First-principles data

Q: What does DFT (r2SCAN) give for a two-dimensional structure of GaTeCl?
A: The ionization energy is 6.88 eV.

Q: What does PW91 give for a sheet of GeTe?
A: The ionization energy is 4.42 eV.

Q: What does DFT-LDA give for a two-dimensional structure of ordered W$_{0.5}$Mo$_{0.5}$Se$_{2}$ (keeping the WMoS$_{4}$ lattice)?
A: The ionization energy is 5.33 eV.

Q: What does MS2 give for a sheet of SnGeSe4?
A: The ionization energy is 6.03 eV.

Task: estimate the DFT-LDA result for a two-dimensional structure of GeCrTe$_{3}$.
Answer: ionization energy 5.20 eV

Q: What does DFT (r2SCAN) give for a sheet of MoSSe (remark: doubtful)?
A: The ionization energy is 6.20 eV.

Q: What does HSE06+D3(BJ) give for a two-dimensional structure of germanium selenide (remark: doubtful)?
A: The ionization energy is 6.61 eV.

Q: What does DFT (PBEsol) give for a two-dimensional structure of SbGaSe$_{2}$Te (biaxially strained in plane by +0.5%) (remark: doubtful)?
A: The ionization energy is 4.46 eV.